First-principles data

| formula | system | method | remark | result |
|---|---|---|---|---|
| thermal ALD of Ni2Si on Ni-terminated δ-Ni2Si(100) (axes b < a < c) from NiCp2, then Si3H8 | doses: 10 Pa for 2 s then 100 Pa for 10 s, with 5 s purges | a mean-field microkinetic model on rev-vdW-DF2 (worse than guessing on published processes) | this model missed its lab check; the model has no sink for the precursor's carbon, so any that stays limits growth; saturation is unsure, as dense layers rebuild the surface; no growth of Ni2Si, with solid SiC favoured; that may be false, as this functional puts deposition too far uphill; not yet steady | net areal density of Ni atoms added per cycle at 200 °C 0.0061 atoms/nm²; net areal density of Si atoms added per cycle at 200 °C 0.012 atoms/nm² |
| NiSi2-on-NiSi2(111) thermal ALD (Si-terminated starting surface, Ni(CH2CHCH2)2 pulse, then SiHCl3 pulse, then H2 pulse) | doses: 10 Pa for 2 s then 100 Pa for 10 s then 100 Pa for 10 s, with 5 s purges | a mean-field microkinetic model on RPBE//rev-vdW-DF2 (worse than guessing on published processes) | this model missed its lab check; growth from the precursor alone may be false; the model has no sink for the precursor's carbon, so any that stays limits growth; saturation is unsure, as dense layers rebuild the surface; unlimited, CVD-like growth from an endless supply of gas, off the film's composition, with solid C favoured | net areal density of Ni atoms added per cycle at 300 °C 12 atoms/nm²; net areal density of Si atoms added per cycle at 300 °C 0.00 atoms/nm² |
| thermal ALD of NiSi on Ni/Si-terminated NiSi(111) from Ni(CH2CHCH2)Cp, then Si2Cl6, then H2 | doses: 10 Pa for 2 s then 100 Pa for 10 s then 100 Pa for 10 s, with 5 s purges | a mean-field microkinetic model on RPBE//rev-vdW-DF2 (worse than guessing on published processes) | this model missed its lab check; the model has no sink for the precursor's carbon, so any that stays limits growth; no growth of NiSi; that may be false, as this functional puts deposition too far uphill | net areal density of Ni atoms added per cycle at 100 °C 0.00 atoms/nm²; net areal density of Si atoms added per cycle at 100 °C 0.00 atoms/nm² |